Stillinger-Weber (force field) gives a sheet of MoTe2 (-1% biaxial strain in its plane) an E$_{strain}$ of 2.500 meV per atom and an avg. in-plane σ$_{2D}$ (tension > 0) of -1.107 N/m.
SevenNet-0 (machine-learned potential) predicts that MgTaO3 [Pm-3m] has an E$_f$ of -2.23 eV atom⁻¹.
MACE-MPA-0+D3(BJ) (machine-learned potential) predicts that PbSiCl6 [C2] (+2.4% uniaxial strain along [100], other dimensions held) has an E$_{strain}$ of 1.081 meV per atom and a tension-positive uniaxial stress of 0.489 GPa.
DFT (PBEsol) gives Mg$_2$ZrSiO$_6$ [R3] (remark: doubtful: it includes the strain energy of another functional's geometry) an E$_f$ of -2.93 eV atom⁻¹.